Calculated properties

According to band alignment in G0W0 (on r²SCAN's bands), the (102) surface of defect chalcopyrite ZnGa2Se4 (atoms: as cut) has an E_vac − E_VBM at the G0W0 level of 6.66 eV and an electron affinity from one-shot GW of 3.71 eV.
At the DFT (r2SCAN) level, LuN in Fm-3m shows a rigidity modulus of 155 GPa and a tensile modulus of 364 GPa.
At the r²SCAN+rVV10 level, Na2MgS2 in P3m1 shows an E_form of -1.38 eV per atom.
According to our DFT code (PBEsol), InAs: InAs with 4 As added, in charge state +1, structure e393ae has an E_rel (start = 0) of 1.21 eV.
At the DFT (r2SCAN) level, the (101) surface of BaPdPb in Pnma, no. 62 shows an electron work function of 2.06 eV.
At the VASP (PBEsol) level, a 4H-SiC crystal grown in hydrogen (10^−1 bar, 1725 °C, anion share 0.9) with Al incorporated at 10^20.5 cm⁻³ (remark: hydrogen from H2 or its compound with the anion, whichever gives it the lower chemical potential) shows a log10 of the p-type carrier density in 1/cm³ of 20.50, a compensating charge density (log10 of the value in cm⁻³) of 17.23 and a thermodynamic supersaturation of 0.226 eV.
According to DFT-PBE, the (100) surface of cubic Laves phase CuBe2 has a specific surface energy of 2.51 J/m².
According to DFT-PBEsol, Si(111) functionalized with 1/3 ML each of CH3, H and SH under +2% strain has an energy change upon grafting of -0.0413 eV per site.
At the DD-r²SCANH with spin-orbit coupling level, CsAuH2 in P4/mmm, no. 123 shows a calculated energy band gap of 3.79 eV.
According to our DFT code (PBEsol), HfO2: monoclinic HfO2 with 1 Al and 1 N added, and 1 Hf and 2 O removed, in charge state −2, structure 0b7e28 has an E_rel (start = 0) of -0.35 eV.
At the DFT (r2SCAN) level, HfReSi2 in Pbam shows a net spin moment of 0.00 Bohr magnetons per atom.
At the DFT (r2SCAN) level, Li2Zn2(CO3)3 in R32, no. 155 shows a calculated energy band gap of 4.36 eV.
According to hybrid DFT (HSE06), CaCN2 in R-3m, no. 166 has an E_form of -0.90 eV per atom. Experimentally, CaCN2 (R-3m) has a formation enthalpy of -352 kJ/mol (298 K).
According to hybrid DFT (HSE06), CdTeO4 in P21/c has a calculated minimum direct energy gap of 2.14 eV.
At the DFT-PBE level, Zr Σ7(21-30) with Ge shows a specific grain-boundary energy of 0.364 J/m², an energy of segregation of -0.564 eV per solute, a segregation energy of the most weakly bound solute of -0.564 eV and a dilation perpendicular to the boundary plane of 0.412 Å.
According to hybrid DFT (HSE06), Cs3ScV2O8 in P-3m1, no. 164 has a calculated energy band gap of 4.70 eV.
According to DFT-PBE, Sr2Y2Cu13 in R-3m has a net spin moment of 0.00 Bohr magnetons per atom.
At the r²SCAN+rVV10 level, the (331) surface of Ra2Pt in Fm-3m, no. 225 shows an electron work function of 2.42 eV.
According to r²SCAN broken-symmetry total energies, NV⁻ in diamond with side Si+Si+Si at (+0.8, +0.8, 0)% strain, 0.7% ¹³C and 10% ²⁹Si has an ES − ET of 0.26 eV.
According to DFT (r2SCAN), Na4O(SO4) in I-4 has a net spin moment of 0.00 Bohr magnetons per atom.
At the DFT (r2SCAN) level, the (11-26) surface of YWN3 in R3c, no. 161 shows a specific surface energy of 1.68 J/m².
At the DFT (r2SCAN) level, NaCuH2 in I-42d, no. 122 shows a net spin moment of 0.00 Bohr magnetons per atom.
At the r²SCAN+rVV10 level, the (11-20) surface of Na3TaI2F6 in P-3 shows a specific surface energy of 0.27 J/m².
At the a learned potential, on slabs that it relaxed and DFT didn't level, β-YSF (face: (0 0 1)) shows an average surface energy of the equilibrium crystal shape from slabs relaxed with a machine-learned potential rather than DFT of 0.85 J/m², an area fraction of the dominant facet family in the Wulff shape (MLIP-relaxed slabs, no DFT relaxation) of 63 %, an equilibrium crystal shape (ECS) flatness (slabs relaxed by ML potential, not DFT) of 1, an equilibrium morphology elongation (slabs optimised with an ML potential, not with DFT) of 1.25, a Wulff particle sphericity Ψ (surface slabs relaxed by a machine-learning force field, not DFT) of 0.86 and a {001} contribution to the surface area of the equilibrium crystal shape (ECS), from slabs optimized with an ML potential rather than DFT of 30 %.